DFT results

With r2SCAN, we obtain for CaPt3 in Pm-3m a highest zone-centre line's slope with pressure of 2.98 cm⁻¹ per GPa, a highest zone-centre line's Grüneisen parameter of 1.81, a least Grüneisen parameter of a zone-centre line above 50 cm⁻¹ of 1.81 and a bulk modulus under hydrostatic pressure of 160 GPa.
With r2SCAN, we obtain for Fe7Ir (3 2 1) in Im-3m a surface energy of 2.7 J/m2.
Calculations on cubic magnesium germanide with r2SCAN yield a lattice thermal conductivity in its best direction at 300 K by the Boltzmann equation in r2SCAN of 10.11 W/(m K).
With Boltzmann equation in r2SCAN+U, we obtain for ordered Ba0.5Ca0.5CuO2 in P4/mmm (remark: without scattering by spins) a ratio of the best direction's lattice thermal conductivity to the worst's at 300 K by the Boltzmann equation in r2SCAN+U of 2.53, a lattice thermal conductivity in its worst direction at 300 K by the Boltzmann equation in r2SCAN+U of 3.00 W/(m K), a mean lattice thermal conductivity at 300 K by the Boltzmann equation in r2SCAN+U of 6.07 W/(m K) and a mean lattice thermal conductivity in r2SCAN+U at 300 K in grains of 50 nm of 4.2 W/(m K).
Calculations on PdAu2 in C2/m with r2SCAN yield a formation energy of -0.1 eV/atom.
With Boltzmann equation in r2SCAN+U, we obtain for CaVO2 in R-3m (remark: without scattering by spins) a ratio of the best direction's lattice thermal conductivity to the worst's at 300 K by the Boltzmann equation in r2SCAN+U of 1.23, a lattice thermal conductivity in r2SCAN+U at 300 K in the worst direction of 27 W/(m K) and a mean lattice thermal conductivity at 300 K by the Boltzmann equation in r2SCAN+U of 31.05 W/(m K).
Calculations on Cu4BiP10 in R3m with r2SCAN yield a volume of 18 Å³/atom.
With r2SCAN+rVV10, we obtain for Ca4InO5 in I4/m a net magnetic moment of 0.0 μB/atom.
With r2SCAN, we obtain for Ag2ZnBr2Cl2 in Pmn21 an electronic permittivity by r2SCAN of 3.67.
With HSE06, we obtain for Cu2InGaSe4 in I-42m a calculated least direct gap of 0.83 eV.
With r2SCAN+rVV10, we obtain for ZnInAsSe in Pmn21 a net magnetic moment of 0.0 μB/atom.
With HSE06, we obtain for Cu2GeO3 in Cmc21 (temperature: 300) a lattice thermal conductivity along c at 300 K by the Boltzmann equation in HSE06 of 1.83 W/(m K).
With r2SCAN+rVV10, we obtain for CuAl3As2Te2 in P-4m2 a shear modulus of 34 GPa and a Young's modulus of 87 GPa.
With HSE06, we obtain for InAlSeS2 in P61 a calculated least direct gap of 2.99 eV, a calculated band gap with spin-orbit coupling of 2.91 eV, a density of 3.80 g/cm³ and an energy above competing phases of 22 meV/atom.
With r2SCAN+rVV10 with the gap of HSE06, with independent particles, we obtain for In4Se3S in P63mc a highest principal refractive index at 1550 nm of 2.88.
Calculations on CuGeAsTe in Pca21 with HSE06 yield a calculated band gap of 0.4 eV.
With r2SCAN, we obtain for MgAg6Sn (2 0 1) in P4/mmm a work function of 4.4 eV.
Calculations on MgCo2Tc2O8 in Imm2 with r2SCAN+U yield a net magnetic moment of 0.0 μB/atom.
Calculations on TiNb3O6 in R-3 with r2SCAN+U yield a shear modulus of 79 GPa and a Young's modulus of 204 GPa.
Calculations on LiGa in Fd-3m with phonons alone in r2SCAN, at 300 K yield a mean free path of electrons at 300 K in r2SCAN, with any correction for spin-orbit coupling of 51.8 nm and a phonon-limited resistivity at 300 K in r2SCAN, with any correction for spin-orbit coupling of 37.64 μΩ cm.
With a model fitted to full electron-phonon transport (PBEsol, on bands fitted to HSE06's, with spin-orbit coupling), we obtain for CdI2-type germanium diiodide a peak power factor with holes of 6.2 μW/(cm K²).
With r2SCAN+rVV10, from the Fermi surface, we obtain for Ag2Cl3 in R-3c a mean plasma frequency of 1.83 eV.
With r2SCAN, we obtain for Y3MnCo8 in R3m a volume of 15 Å³/atom.
With r2SCAN+rVV10, we obtain for LaBiO3 in R3c a formation energy of -2.5 eV/atom.